{"compound": "LiAc2RuO6", "space_group": "No. 12", "method": "r²SCAN", "first-neighbor distance r(Ru–O) [angstrom]": 1.95, "first-neighbor distance r(Li–O) [angstrom]": 2.07, "first-neighbor distance r(Ac–O) [angstrom]": 2.53}
{"compound": "CsCe2AgSe4", "space_group": "No. 63", "method": "r2SCAN+rVV10", "first-neighbor distance r(Ag–Se) [angstrom]": 2.62, "first-neighbor distance r(Ce–Se) [angstrom]": 2.96, "first-neighbor distance r(Cs–Se) [angstrom]": 3.45}